DFT results

When an O atom occupying a N lattice site (next to 2 Ge and 2 Hf) in Hf3Ge3N8 (space group Imm2) (on 1 of 16 sublattice sites) is calculated with GGA-PBEsol, the ΔE_sub is -2.44 eV. When ilmenite LiNbO3 is calculated with HSE06@PBE, the theoretical E_gap is 5.88 eV. Experiment gives LiNbO3 (R3c) an optical gap of 3.78 eV. We ran GGA-PBE on MgZn5O6 (space group P31m) and found that its transverse sound velocity v_t of the polycrystalline aggregate is 2.885 km s⁻¹ and its Debye characteristic temperature from elastic data is 417.8 K. We ran r2SCAN+rVV10 on a neutral Mn vacancy in Mn2NiO3 (space group P-3m1) (48-atom supercell, elemental reference states) (remark: doubtful: it includes the strain energy of another functional's geometry) and found that its E_form is 2.42 eV. When the ZrTiSn2 (1 0 0) surface (space group Pmn2_1) (8.5 Å thin film) is calculated with GGA-PBEsol, the surface energy is 1.31 J m⁻². When SnPbS2 (space group P4/mmm) is calculated with GGA-PBEsol, the polycrystalline shear modulus in the Voigt-Reuss-Hill approximation is 32.42 GPa, the polycrystalline Young's modulus (Hill) is 82.77 GPa, the excess enthalpy over a mechanical mixture of Fm-3m PbS and Fm-3m SnS is 8.006 meV atom⁻¹, the ν (Hill average) is 0.277, the longitudinal wave speed c_L in a polycrystal is 3.994 km s⁻¹ and the transverse sound velocity v_t of the polycrystalline aggregate is 2.220 km s⁻¹. When 1T-CrTe2 is calculated with HSE, the largest local magnetic moment (spin contribution) is 3.266 μB. We ran LDA on the MnZnSe2 (11-20) surface (space group P3m1) (6.1 Å thin film) and found that its largest local magnetic moment (spin contribution) is 4.753 μB. We ran GGA-PBEsol on the T′-La2CuO4 (1 0 0) surface (space group I4/mmm) (8.0 Å thin film) (remark: doubtful) and found that its density of states within about 0.2 eV of the Fermi energy is 0.436 states/eV per atom. When GaInN2 (space group P3m1) is calculated with GGA-PBEsol, the cell volume per atom is 13.4 Å^3/atom. We ran LDA on GeBi2Se2Te2 (space group R3m) and found that its cell volume per atom is 28.3 Å^3/atom. When BaTaSbO6 (space group P312) is calculated with GGA-PBEsol, the bulk modulus B is 92 GPa. When the (110) surface of SrMg (space group Pm-3m) (17.8 Å film) is calculated with GGA-PBE, the vacuum work function is 2.81 eV. When a (11-20) surface slab of Bi (with a thickness of about 14 Å) is calculated with GGA-PBE, the density of states within about 0.2 eV of the Fermi energy is 0.286 states/eV per atom. When CsErSe4 (space group P4/nbm) is calculated with HSE06+D3(BJ)-ATM (remark: not the ground state), the largest local magnetic moment (spin contribution) is 2.999 μB. We ran r2SCAN+D3(BJ) on a sheet of ZrSn2S6 (space group C2/m) (2 layers) and found that its hole effective mass (harmonic mean over directions) is 0.417 m_0.